When an O atom (of a hydroxyl; neighbours Ga at 1.91 Å (which has 4 O), Ga at 1.94 Å (5 O); H at 0.997 Å; 1.0 Å from the defect) at interstitial H (charge +1; as a hydroxyl; nearest metals Ga at 2.4 Å, Ga at 2.5 Å, Ga at 2.5 Å, Zn at 2.6 Å and In at 3.1 Å) in a-In–Ga–Zn–O with cation ratio In:Ga:Zn = 1:3:2 (broadening = 1 eV, energy calibrated to expt. ZnO peak) is calculated with r2SCAN with half a core hole (remark: not checked against measurements; a learned potential made the glass), the X-ray absorption cross-section σ at O K-edge peak 1 of 2 is 0.75 Mb and the peak absorption cross section at the oxygen K edge (2nd peak out of 2) is 1.75 Mb.

When an O atom (neighbours Ga at 1.85 Å (which has 4 O), Ga at 1.87 Å (4 O), Ga at 1.91 Å (4 O)) in amorphous gallium-zinc oxide (5:1 Ga:Zn) (no defects, quench #4, broadening = 1 eV, energy calibrated to expt. ZnO peak) is calculated with r2SCAN with a full core hole (remark: not checked against measurements; a learned potential made the glass), the X-ray absorption cross-section σ at O K-edge peak 1 of 3 is 1.28 Mb, the peak absorption cross section at the oxygen K edge (2nd peak out of 3) is 0.86 Mb and the O K-edge absorption cross section at the 3rd of 3 peaks is 0.43 Mb.